Computed values

When Al vacancy in AuAl [P21/m] (site of multiplicity 2 and symmetry m, lowest such form found, cell with β = 92°) is calculated with r2SCAN + dilute-defect thermodynamics (remark: this method missed its lab check on diffusion in compounds), the Arrhenius formation energy at 300 °C at exact stoichiometry is 0.79 eV, the effective formation energy at 300 °C with 0.2 at.% excess Al is 1.22 eV and the effective formation energy at 300 °C with 0.2 at.% excess Au is 0.23 eV.
We ran HSE06 on r2SCAN+rVV10 geometries on Sc-substituted Pbca ZrO$_{2}$ (antipolar orthorhombic), Sc/(all cations) = 6.25%, compensating O vacancy site fraction = 1.56% (in-plane lattice fixed to the polar phase's (111) plane at +1% biaxial strain, most stable orientation of this phase, one Zr$_{30}$Sc$_{2}$O$_{63}$ special quasirandom structure) (remark: not checked against measurements) and found that its highest occupied electronic level measured from that of the polar Pca2_1 film, with energies lined up at the anions is -0.10 eV and its ΔE$_{C}$ relative to the polar Pca21 film (aligned at the anions) is -0.01 eV.
We ran rev-vdW-DF2//r2SCAN+rVV10 on MoF6 adsorbed on a full inhibitor layer of (dimethylamino)trimethylsilane (bound by SiMe3(NMe2) + H* → SiC3H9* + C2H7N; 2.8 per nm²) on a-SiO$_{2}$ with a surface OH coverage of 4.1 per nm² (1.45 nm² supercell) (remark: not checked against measurements; one patch of a glass that a learned potential made; the slab has a lower form) and found that its molecular ΔE$_{ads}$ (negative for binding) is -0.27 eV.
When the H interstitial in the (131) twin boundary of TiSi$_{2}$ with the C54 structure (one solute atom per 0.73 nm², Miller indices for the setting with short a, intermediate b and long c) is calculated with r²SCAN (remark: not checked against measurements), the free-surface minus interface segregation energy per solute atom (Rice-Wang, negative = embrittling), with the most stable site on either fracture surface is -0.50 eV, the ΔW$_{sep}$ (solute at its lowest-energy fracture-surface site) is -0.11 J/m² and the energy to transfer the solute from an interstitial site in bulk TiSi$_{2}$ to its most stable site on either fracture surface is -0.77 eV.
We ran HSE on B on Ga's site next to B on Ga's site in wurtzite GaN [P63mc] (in its lowest form at each charge) (remark: not checked against measurements) and found that its ΔE$_{f}$ (q = +1, E$_{F}$ = E$_{VBM}$) at a hydrostatic volume change ΔV/V$_{0}$ = -1.5% is -365 meV, its ΔE$_{f}$ (q = +1, E$_{F}$ = E$_{VBM}$) at a hydrostatic volume change ΔV/V$_{0}$ = +1.5% is 346 meV, its change in defect formation energy at -2% biaxial strain in the (001) plane for charge state +1, with the Fermi level at the VBM is -606 meV, its change in defect formation energy at +2% biaxial strain in the (001) plane for charge state +1, with the Fermi level at the VBM is 624 meV, its change in defect formation energy at -1% strain under uniaxial stress along [100] for charge state +1, most favorable orientation, Fermi level at the VBM is -130 meV and its change in defect formation energy at +1% strain under uniaxial stress along [100] for charge state +1, most favorable orientation, Fermi level at the VBM is 60 meV.
We ran B2GP-PLYP-D3(BJ)//ωB97X-D3(BJ) on the gas-phase dissociative ionization e⁻ + BF3(PMe3) → BF2(PMe3) + F⁺ + 2 e⁻ (remark: not checked against measurements) and found that its E$_{th}$ (thermochemical, 0 K) is 24.28 eV.
When Ni at the Σ11 (113)[1-10] symmetric tilt grain boundary in fcc Rh (substituting for Rh, 8.35 solute atoms per nm²) is calculated with PBEsol + Landauer transport (remark: the same calculation in r2SCAN missed its lab check on pure metals' clean boundaries; what a magnetic solute adds depends strongly on the functional; the functionals differ on the solute's moment; may not be converged; its magnetic state is unsure), the additional specific resistance due to the solute is 0.078 fΩ m², the RA is 0.280 fΩ m², the average reflection probability R is 39.6 % and the conductance per area from the Landauer formula is 1.417 ×10¹⁵ S/m².
When an O atom (bonded to 2 Ga and 1 Zn at 1.79 to 1.98 Å) in low-density a-InGaZnO$_{4}$ model with ρ = 5.53 g·cm⁻³ (pristine, quenched model 8) is calculated with r²SCAN (remark: such values missed their lab check; a learned potential made the glass; the sign means little, as η is near 1), the C_Q(¹⁷O) is -4.15 MHz and the quadrupolar asymmetry parameter η$_{Q}$ is 0.95.
When the gas-phase dissociative ionization e⁻ + Mo(NtBu)(OH) → Mo(OH) + NtBu⁺ (rearranged) + 2 e⁻ is calculated with PBE0-D3(BJ)//ωB97X-D3(BJ) (remark: not checked against measurements), the E$_{th}$ (thermochemical, 0 K) is 10.63 eV.
When the reaction HfCp(OMe)3 → Hf(OMe)3* + C5H5* (HfCp(OMe)3 = (cyclopentadienyl)trimethoxohafnium) on clean (110) surface of molybdenum (1.12 nm² supercell) is calculated with optB88-vdW//r2SCAN+rVV10 (remark: r2SCAN+rVV10 missed its lab check on barriers; from a constrained structure, not a true saddle), the activation barrier from the adsorbed state is 1.02 eV and the ΔE‡ relative to the separated reactants is -1.98 eV.
When an extra Ir atom in amorphous Ni55W45 (relaxed from the largest voids, mean over sites) is calculated with PBEsol on r2SCAN geometries (remark: not checked against measurements; a learned potential made the glass), the formation energy in the Ir-rich limit (bulk Ir reference) is -0.37 eV and the solution energy at the saddle point of the lowest-barrier hop, relative to bulk Ir is 1.93 eV.
When potassium on the aluminum site in alpha-alumina is calculated with HSE, the emission bandwidth at 300 K for electron capture by a center of charge -1 is 0.90 eV.
When atomic sulfur incorporated interstitially just below the Al-terminated (100) facet of RuAl (1.4 S atoms/nm², lowest-energy site 2.15–4.3 Å below the surface) is calculated with rev-vdW-DF2 (remark: this method missed its lab check on pure metals), the sulfur absorption energy from H$_{2}$S gas with release of H$_{2}$ gas (positive = endothermic) is 2.61 eV and the energy relative to adsorbed S is 4.50 eV.
When the reaction B2* → 2 B* on Co/Si-terminated CoSi(100) is calculated with harmonic transition-state theory on optB88-vdW//rev-vdW-DF2 (remark: the same calculation in rev-vdW-DF2 missed its lab check on barriers; the saddle has no imaginary mode on a rigid slab; a lower path, on which other bonds change too, may exist; the barrier may be far too high, as the path may not begin at the reactant's lowest pose), the log10 of the site-normalized backward rate constant in s⁻¹ at unit coverages, 300 °C is 10.7.
When a Zn atom (bonded to 4 O; 3.31 Å from the defect) at an O vacancy (charge 0; the missing O was bonded to 1 In and 3 Zn; nearest metals In at 1.9 Å, Zn at 2.0 Å, Zn at 2.5 Å, Zn at 2.6 Å and Zn at 3.3 Å) in amorphous oxide of In and Zn in the atomic ratio 1:2 is calculated with HSE06 on r2SCAN geometries (remark: such values missed their lab check; a learned potential made the glass; the structure isn't a minimum in HSE06; includes a lasting rearrangement of the glass), the QCC C_Q for Zn-67 is -17.0 MHz.
When Na$_{2}$PdH$_{2}$ [#139] (DFT-r2SCAN optimised crystal structure) is calculated with HSE, the G/A (ballistic) across (001) is 0.0196 ×10¹⁵ S/m², the G/A (ballistic) across (100) is 0.0850 ×10¹⁵ S/m², the G/A (ballistic) across (110) is 0.0889 ×10¹⁵ S/m², the G/A (ballistic) across (101) is 0.0814 ×10¹⁵ S/m² and the G/A (ballistic) across (111) is 0.0869 ×10¹⁵ S/m².